First-principles data

monoclinic SnBa₃P₃ (P2₁/c), (010)-oriented surface, Ba-terminated, with P beneath, from the bulk band edges by HSE06 hybrid DFT -> CBM depth below vacuum 1.32 eV
rhombohedral GaInZnO₄ (R3m), barium on the indium site (BaIn) by r²SCAN with HSE06 band edges (remark: further charges may be stable) -> ZPL energy for electron capture by the 0 charge state 2.28 eV, lattice relaxation energy for electron capture by the 0 charge state 0.73 eV, average phonon energy for electron capture in charge state 0 47 meV, lower bound on the Huang–Rhys factor S for electron capture in charge state 0 15.8, classical barrier height Eb for radiationless electron capture at defect charge 0 0.82 eV, Eem (radiative e⁻ capture, initial charge 0) 1.55 eV
Sc2Ni (Fd-3m), (111) surface, ending in half a plane of Sc over 3 Sc by r2SCAN meta-GGA -> mean in-plane tensile surface stress 1.4 N/m
monoclinic Rh₄Si₅ (P2₁/m), dilute P impurity by r2SCAN meta-GGA (remark: it replaces Si) -> ΔH_sol at saturation 0.47 eV, volume change -0.8 Å³ per solute atom
trigonal ZnMg₂P₂ (P3m1), phosphorus self-interstitial (Pᵢ) by r²SCAN with HSE06 band edges -> (+1/-1) level relative to the valence band maximum 0.72 eV, (+1/-1) level's depth below the conduction band minimum 0.94 eV
Sc₀.₇₅Hf₀.₂₅B₂ (P6/mmm), random mixed crystal by r2SCAN meta-GGA -> mixing energy -5.6 meV per atom, regular solution parameter Ω -0.089 eV per shared site, volumetric mass density 5.54 g/cm^3, (V − V_Vegard)/V_Vegard -0.1 %
MgO, V_Mg-mediated Cu_Mg diffusion, q=-2, unpaired electrons: 1 by r2SCAN meta-GGA (remark: The lowest form has the vacancy as far from the guest as the definition allows, so they may repel, and be kept together only by the definition) -> ΔEm for 3D migration 2.09 eV, highest transition-state energy among solute hops 1.08 eV
tetragonal CaSi₃ (I4/mmm), (100)-oriented surface, terminated by 4 Si, with Si beneath by r2SCAN meta-GGA -> surface energy σ 0.73 J/m^2
trigonal InMg₂Sr₃ (P3̄m1), (101̄0)-oriented surface, Sr₂MgIn-terminated, with Sr₂Mg₂ beneath by r2SCAN meta-GGA -> surface energy σ 0.64 J/m^2
hexagonal Tb₃WO₉B (P6₃), nitrogen on the oxygen site (NO), Wyck. 6c, x/a = 0.13, y/b = 0.62, z/c = 0.22 by r²SCAN with HSE06 band edges -> photoluminescence linewidth at 300 K for recombination of a conduction-band electron with the defect in charge state 0 0.71 eV
C16H6O8Zn2 (C2/c), (110) surface, ending in O over O and H by r²SCAN+rVV10 -> surface energy σ 0.53 J/m^2
zinc-blende BN, nitrogen self-interstitial (Nᵢ) by r²SCAN with HSE06 band edges -> acceptor ionization energy (0/-1) 3.82 eV, (0/-1) level's depth below the conduction band minimum 1.98 eV
Fe₀.₅Ni₀.₅CO₃ (R3̄c), random mixed crystal by r²SCAN+U -> formation energy per atom -1.56 eV per atom
orthorhombic Ga₂GeO₅ (Cmcm), gallium-on-germanium antisite (GaGe) by r²SCAN with HSE06 band edges -> ZPL energy for electron capture by the 0 charge state 3.18 eV, lattice relaxation energy for electron capture by the 0 charge state 1.32 eV, average phonon energy for electron capture in charge state 0 55 meV, lower bound on the Huang–Rhys factor S for electron capture in charge state 0 23.9, classical barrier height Eb for radiationless electron capture at defect charge 0 0.65 eV, Eem (radiative e⁻ capture, initial charge 0) 1.85 eV
rhombohedral GaF₃, hydrogen interstitial (Hᵢ), Δμ at the growth limit of lowest defect ΔHf by r²SCAN with HSE06 band edges (remark: further charges may be stable) -> defect formation energy at mid-gap 0.12 eV
rhombohedral GaCo₄Mn₂Si (R3̄m), (112̄0)-oriented surface, GaCo4Mn2Si-terminated, with GaCo4Mn2Si beneath by r2SCAN meta-GGA -> surface energy σ 2.25 J/m^2
ThNBr (P4/nmm), Mn on Th's site by HSE06 hybrid DFT -> (+1/0) level relative to the valence band maximum 0.21 eV, donor ionization energy (+1/0) 3.42 eV, acceptor ionization energy (0/-1) 0.25 eV, (0/-1) level's depth below the conduction band minimum 3.38 eV, (-1/-2) level relative to the valence band maximum 2.54 eV, (-1/-2) level's depth below the conduction band minimum 1.08 eV
GaPoBr (P21/c), Sn on Ga's site by r²SCAN+rVV10 with HSE06 band edges -> full width at half maximum of the emission band at 300 K for hole capture at charge 0 0.38 eV
Na14Cd2O9 (P-3), interstitial H by r²SCAN with HSE06 band edges -> (+1/0) level relative to the valence band maximum 2.79 eV, donor ionization energy (+1/0) 0.09 eV
monoclinic HfO₂ (P2₁/c), calcium–titanium defect pair (CaHf–TiHf) by r2SCAN meta-GGA -> metastable (-1/-2) level relative to the valence band maximum 0.38 eV
Cu₂Zn₀.₈₇₅Mg₀.₁₂₅SiS₄ (Pmn2₁), random mixed crystal by r2SCAN meta-GGA -> atomic volume 18.0 A^3/atom
orthorhombic MnLaSi₂ (Cmcm), migration of the silicon vacancy, path: the easiest by r²SCAN on a learned potential's paths -> migration energy 1.00 eV
tetragonal FeGe₂ (I4/mcm), (101)-oriented surface, Ge-terminated, with Fe beneath by r2SCAN meta-GGA -> surface energy σ 1.04 J/m^2
thortveitite-type Sc₂Si₂O₇, silicon monovacancy (VSi) by r²SCAN with HSE06 band edges (remark: further charges may be stable) -> (-2/-4) level relative to the valence band maximum 3.19 eV, (-2/-4) level's depth below the conduction band minimum 3.20 eV